* Ti solute at the Σ5(210)[001] STGB in bcc W, area per solute atom of 0.90 nm²: RPBE (remark: the same calculation in r2SCAN missed its lab check) E<sub>seg</sub> at the most favorable segregation site, relative to a substitutional site in bulk W (negative if bound) -0.06 eV